Computed values

CsCl-type RhMn by DFT (PBEsol) -> elastic stiffness coefficient c12 164.5 GPa, elastic stiffness coefficient c44 121.9 GPa, maximum atom-resolved spin moment 3.391 Bohr magnetons, ν_H 0.304, polycrystalline longitudinal elastic wave velocity v_l 5.792 km s⁻¹, isotropic aggregate V_S 3.074 km s⁻¹; vs experiment: RhMn (tetragonal CuAu (L1_0) type, P4/mmm): ordered moment = 2.3 μB (for Mn, 77 K, neutron diffraction)
CoRh2Ge in I4/mmm by DFT-LDA -> elastic stiffness coefficient c12 189.8 GPa, elastic stiffness coefficient c13 223.7 GPa, elastic stiffness coefficient c33 341.5 GPa, elastic stiffness coefficient c44 128.1 GPa, maximum atom-resolved spin moment 1.460 Bohr magnetons, magnetocrystalline anisotropy energy (positive for an easy axis) -0.163 meV per atom
HgNi2Co in P4/mmm by DFT (PBEsol) -> elastic stiffness coefficient c12 130.2 GPa, elastic stiffness coefficient c13 158.3 GPa, elastic stiffness coefficient c33 182.7 GPa, elastic stiffness coefficient c44 80.99 GPa, maximum atom-resolved spin moment 1.775 Bohr magnetons, ν_H 0.361
CrMn2Pt in Fm-3m by DFT (PBEsol) (remark: doubtful) -> elastic stiffness coefficient c12 130.7 GPa, elastic stiffness coefficient c44 106.9 GPa, maximum atom-resolved spin moment 3.324 Bohr magnetons, ν_H 0.332
MnRh2Ga in Fm-3m by r2SCAN meta-GGA -> elastic stiffness coefficient c12 149.1 GPa, elastic stiffness coefficient c44 115.4 GPa, maximum atom-resolved spin moment 3.815 Bohr magnetons, ν_H 0.293, polycrystalline longitudinal elastic wave velocity v_l 5.632 km s⁻¹, isotropic aggregate V_S 3.045 km s⁻¹
AlFeRu2 in Fm-3m by r2SCAN meta-GGA (remark: not the ground state) -> elastic stiffness coefficient c12 169.1 GPa, elastic stiffness coefficient c44 162.5 GPa, maximum atom-resolved spin moment 3.041 Bohr magnetons, orbital contribution to the magnetic moment of the most magnetic element 0.064 Bohr magnetons, ν_H 0.263, polycrystalline longitudinal elastic wave velocity v_l 6.719 km s⁻¹